Calculated properties

Within r²SCAN, the NaCr2S4 (11-1) surface in P2/m is found to have a workfunction of 5.2 eV.

Within r²SCAN, AlSiCN in Pmn21 is found to have an average volume per atom of 10 Å3/atom.

Within r²SCAN, Ra2HBr2F in P4/nmm is found to have a rigidity modulus of 16 GPa and a Young modulus of 41 GPa.

Within r²SCAN+rVV10, CuMn5Te8 in F-43m is found to have a net spin moment of 1.4 μB per atom.

the SmPtGe2 (105) surface in Immm was studied in r²SCAN, where its workfunction equals 4.0 eV.

the SrNi4O8 (01-15) surface in R-3m was studied in r²SCAN (remark: may be polar), where its surface energy γ equals 0.9 J m⁻².

Within r²SCAN, the (130) surface of Ba2Ru2O7 in Ima2 is found to have a surface energy γ of 1.0 J m⁻².

NbAsTe in Immm was studied in r²SCAN+rVV10, where its rigidity modulus equals 59 GPa and its Young modulus equals 148 GPa.

NaC2H3N4·2H2O in Pnma was studied in HSE, where its calculated band-gap energy equals 6.4 eV.

TlCo3O6 in C2/m was studied in r²SCAN+U, where its formation energy per atom equals -1.1 eV per atom.

Mg3BN3 in P63/mmc was studied in r²SCAN, where its D_calc equals 2.39 g/cm^3 and its cohesive energy of the solid equals 4.63 eV per atom. Experiment gives it a density of 2.4 g/cm³ (hexagonal, Mg3BN3(I), low-pressure phase, calculated from lattice parameters).

Within AFQMC on cohesion (against r²SCAN+rVV10), Rb2TeSe4 in C2/m is found to have an AFQMC correction to the cohesive energy of -0.12 eV per atom.